DFT results

Q: What does r2SCAN+rVV10 give for Pca2₁ HfO2 with 6.25% In on cation sites, compensated by vacancies on 1.56% of O sites ((001) film, εxx = εyy = +2%, single SQS cell (Hf30In2O63))?
A: The mean polar displacement of the anions from their fluorite sites is 0.249 Å.

Q: What does r2SCAN+rVV10 give for Al–Gd co-doped polar o-phase Hf0.5Zr0.5O2 (Pca2_1) with Al on 6.25% and Gd on 6.25% of cation sites, compensated by vacancies on 3.12% of O sites (zero external stress, random alloy modelled by one Hf14Zr14Al2Gd2O62 SQS)?
A: The mean polar displacement of the anions from their fluorite sites is 0.229 Å.

Q: What does r2SCAN+rVV10 give for Pca2₁ Hf0.5Zr0.5O2 with 6.25% Er on cation sites, compensated by vacancies on 1.56% of O sites ((001) film, εxx = εyy = +2%, single SQS cell (Hf15Zr15Er2O63))?
A: The mean polar displacement of the anions from their fluorite sites is 0.252 Å.